DFT results

At the GGA-PBEsol level, Hf2Zr2VMoNi2 in I4mm shows an enthalpy of mixing ΔH_mix from the P4mm end members HfZrMoNi and HfZrVNi of 2.780 meV atom⁻¹, a νH of 0.347, an isotropic aggregate VP of 4.594 km s⁻¹, a polycrystalline shear wave velocity of 2.224 km s⁻¹ and an elastic Debye temperature θD of 291.6 K.